## IrPt<sub>3</sub> (Pm-3m, no. 221)
hybrid DFT (HSE06) results
calculated energy band gap: 0.00 eV

## Ti<sub>2</sub>SnSe<sub>6</sub> (P-3m1, no. 164), at the lattice parameters of Hf<sub>2</sub>SnSe<sub>6</sub>
r²SCAN+rVV10+SOC results
calculated minimum vertical band gap: 0.298 eV

## Ba<sub>2</sub>Ga<sub>2</sub>TaNbO<sub>10</sub> (P-1, no. 2), (001) plane strained biaxially by +1.2%
DFT-PBEsol results
E<sub>strain</sub>: 2.130 meV atom⁻¹
average in-plane normal stress (+ tensile, − compressive): 1.955 GPa

## MgHgSn2P4 (I-4)
DFT-PBEsol results
calculated minimum vertical band gap: 0.533 eV

## Cs3RbPd2Te4 (C2), at 4 GPa
DFT-PBEsol results
V/N: 31.9 Å³/atom

## Cd<sub>2</sub>HgZnS<sub>4</sub> (R3m, no. 160), under uniaxial strain of +3% in the [1-100] direction
evGW0@r²SCAN results
calculated minimum vertical band gap: 1.476 eV

## TiSiC2 (R3m)
DFT-PBEsol results
remark: doubtful
static ε<sub>r</sub>: 21.1

## HfZrGeP (R3m, no. 160)
PET-OMat-S (machine-learned potential) results
V/N: 19.4 Å³/atom

## MgBeZn<sub>2</sub>Se<sub>4</sub> (P3m1, no. 156)
r²SCAN+D3(BJ)-ATM results
remark: without LO-TO splitting
maximum zone-center phonon frequency (no LO-TO splitting): 522 cm-1

## NbTa<sub>5</sub> (Cmmm, no. 65)
DFT-PBEsol results
near-Fermi-level density of states (DOS, window half-width ≈ 0.4 eV): 1.340 states/eV per atom

## wurtzite BeS, pressurized to 16 GPa
DFT (r2SCAN) results
V/N: 12.7 Å³/atom

## Ba<sub>2</sub>AuP (R3m, no. 160)
WC results
remark: doubtful: it includes the strain energy of another functional's geometry
relative energy E<sub>rel</sub> (reference: Fm-3m structure): 74.30 meV atom⁻¹

## CsRbAg<sub>2</sub>S<sub>2</sub> (P4mm, no. 99)
DFT (LDA) results
remark: doubtful
directionally averaged hole effective mass (harmonic mean): 0.845 mₑ

## CaAgCuSi<sub>2</sub> (I-4m2, no. 119), pressurized to 6 GPa
AM05 results
near-Fermi-level density of states (DOS, window half-width ≈ 0.2 eV): 0.266 states/eV per atom

## Ba<sub>2</sub>Au<sub>2</sub>Sn (Immm, no. 71)
hybrid DFT (HSE06) results
V/N: 30.6 Å³/atom

## SnSi<sub>3</sub> (Pmmn, no. 59)
hybrid DFT (HSE06) results
V/N: 23.3 Å³/atom

## Ba<sub>3</sub>Pd<sub>3</sub>Zn<sub>3</sub>Ga<sub>2</sub>Si (Cm, no. 8)
DFT-PBEsol results
near-Fermi-level density of states (DOS, window half-width ≈ 0.4 eV): 0.597 states/eV per atom
max. Γ phonon freq. (computed cell): 306.6 cm-1

## HfZr4Se10 (P-3m1), +3% uniaxial strain along [11-20]
rVV10 results
remark: without LO-TO splitting
maximum zone-center phonon frequency (no LO-TO splitting): 241 cm-1

## Cd2Pb2PSb3 (C2)
hybrid DFT (HSE06) results
V/N: 33.8 Å³/atom

## BaMgAsBr (P4/nmm, no. 129), (110) plane strained biaxially by -1%
PET-OMAD-S (machine-learned potential) results
remark: without LO-TO splitting
maximum zone-center phonon frequency (no LO-TO splitting): 270 cm-1

## Hf3TiZn4 (Im-3m)
hybrid DFT (HSE06) results
near-Fermi-level density of states (DOS, window half-width ≈ 0.4 eV): 0.336 states/eV per atom
max. Γ phonon freq. (computed cell): 249.1 cm-1

## half-Heusler ZrCoAs, (001) plane strained biaxially by -2.4%
PET-OMat-S (machine-learned potential) results
V/N: 16.0 Å³/atom

## CaAlAsO (P6<sub>3</sub>mc, no. 186)
DFT-PBEsol results
static ε<sub>r</sub>: 12.7

## Ti3InN (Pm-3m), +4.5% uniaxial strain along [001]
AM05 results
uniaxial stress (tension positive): 3.333 GPa

## AlGa<sub>2</sub>PSb<sub>2</sub> (I-4m2, no. 119)
SevenNet-l3i5 (machine-learned potential) results
V/N: 26.5 Å³/atom

## TiWSi2O8 (Imm2)
hybrid DFT (HSE06) results
calculated energy band gap: 1.57 eV

## Ta<sub>2</sub>PdAu<sub>3</sub> (P4mm, no. 99)
OFR2 results
near-Fermi-level density of states (DOS, window half-width ≈ 0.2 eV): 0.618 states/eV per atom

## GeAs<sub>4</sub>STe<sub>6</sub> (P-3m1, no. 164)
r²SCAN+rVV10 results
lattice parameter along the a axis: 4.013 angstrom
unit-cell parameter c: 23.04 angstrom
crystallographic density D<sub>x</sub>: 6.048 g/cm^3
nearest-neighbor distance averaged over all atoms: 2.824 angstrom

## KTlH2I4 (I422)
B3LYP results
calculated energy band gap: 4.19 eV

## Sc<sub>2</sub>VZn (P4/mmm, no. 123)
hybrid DFT (HSE06) results
remark: not the ground state; doubtful: it includes the strain energy of another functional's geometry
E<sub>f</sub>: 0.00 eV per atom

## AsSeCl (P3m1)
rVV10 results
directionally averaged hole effective mass (harmonic mean): 0.736 mₑ
G<sub>Hill</sub>: 18.88 GPa
Young's modulus (Voigt–Reuss–Hill average): 47.73 GPa
stiffness matrix element C11: 84.16 GPa
stiffness matrix element C12: 24.39 GPa

## TaWV<sub>2</sub>Ge<sub>2</sub> (P4mm, no. 99)
WC results
near-Fermi-level density of states (DOS, window half-width ≈ 0.2 eV): 0.724 states/eV per atom